First-principles data

compound & case & method & zinc-67 nuclear quadrupole coupling constant (NQCC) [MHz] & ∫(ρ↑ − ρ↓) dV over the atom's Voronoi cell [electrons] \\
\hline
zincite (ZnO) & Pb_Zn, charge +1, spin 1/2, about C3v symmetry, nucleus: Zn with 4 O at 1.95 to 2.01 Å, 3.31 Å from the atom with the most spin, mean of 3 alike & DD-PBE0 on HSE06 geometries & 12.6 & 0.001 \\